According to r2SCAN ΔSCF on r2SCAN+rVV10 geometries, an N atom (bonded to 2 H, and to Ti of the surface) of intact adsorbed NH2 on bare TiN(100) (coverage 0.86 per nm²) (remark: its lab check passed, but had no case like this) has an initial-state contribution to the N 1s core-level shift relative to the substrate peak of -0.87 eV.